rhombohedral TiNb3CN3 (R3m), (11-20)-oriented surface, 7.7-Å-thick slab by DFT-r2SCAN -> surface energy per unit area 2.64 J m⁻²
Sc2Ti2N3 (P-1), S substituting for N (next to 3 Sc and 3 Ti), 1 in 15 by DFT-PBEsol -> density of states within about 0.4 eV of the Fermi energy 0.402 states/eV per atom